DFT results

formula & space group & case & theory & remark & ΔE per interstitial on starting from the DFT-chosen site rather than the original one [eV] \\
\hline
IrAl & Pm$\bar{3}$m & randomly distributed N interstitials, 11.8 for every 100 lattice sites, starting position chosen with an ML potential & DFT (PBEsol) & the interstitials may not be on their most stable site; many interstitials left their starting site & 0.03 \\